DFT results

Y<sub>3</sub>O (space group P6<sub>3</sub>22, No. 182), neutral vacant O site, Y-rich case, periodic cell with 24 atoms by DFT (PBEsol) -> defect formation energy 0.01 eV
AgAuPdY(100) surface (space group I-4m2, No. 119), thickness t = 4.2 Å by HSE06 hybrid DFT (remark: doubtful) -> electronic density of states near the Fermi level (within about 0.2 eV) 0.371 states/eV per atom
SnBa<sub>5</sub>S<sub>6</sub> (space group C2/m, No. 12) by HSE06 hybrid DFT -> calculated VBM–CBM gap 2.59 eV
MnFe4PtNi4 (space group P4mm), (110) surface, 7.2 Å film by r2SCAN meta-GGA -> net spin moment 1.94 Bohr magnetons per atom
Ru<sub>5</sub>NbSi<sub>4</sub>(110) surface (space group P4/mmm, No. 123), thickness t = 6.2 Å by optB88-vdW (remark: doubtful) -> electronic density of states near the Fermi level (within about 0.2 eV) 0.492 states/eV per atom
LaHBr<sub>2</sub> (space group P6<sub>3</sub>/mmc, No. 194), isolated sheet, layer count 1 by EV93 -> valence band maximum below the vacuum level 6.92 eV
Au<sub>4</sub>PbTi<sub>11</sub> (space group I4<sub>1</sub>/amd, No. 141), distant dopant pair by r2SCAN meta-GGA -> electronic density of states near the Fermi level (within about 0.4 eV) 1.006 states/eV per atom
AgNiPt<sub>2</sub> (space group R-3m, No. 166) by EAM (force field) -> modulus of rigidity (Hill average) 54.04 GPa, Young's modulus (Voigt–Reuss–Hill average) 148.0 GPa, elastic constant C<sub>11</sub> 320.9 GPa, elastic constant C<sub>12</sub> 179.8 GPa, elastic constant C<sub>13</sub> 131.0 GPa, elastic constant C<sub>33</sub> 226.1 GPa
AuWTa (space group P4/nmm, No. 129) by EAM (force field) (remark: doubtful: it relaxed to a cell whose proportions differ from the given one's by over 8%) -> mean atomic volume 17.3 A^3/atom
BeAg2SnTe2S2 (space group C2) by SCAN (remark: doubtful: it includes the strain energy of another functional's geometry) -> E<sub>form</sub> -0.33 eV atom⁻¹
Sc<sub>4</sub>BBrCl<sub>4</sub>(010) surface (space group C2/m, No. 12), thickness t = 5.3 Å by r2SCAN+SOC -> electronic density of states near the Fermi level (within about 0.2 eV) 0.638 states/eV per atom
1T-niobium(IV) sulfide (space group P-3m1, No. 164), Ge-for-S substitution, sublattice concentration 1/18 by r2SCAN+D3(BJ) -> length of lattice vector a 3.361 Å, c lattice constant 5.797 Å, volume change per atom -1.917 %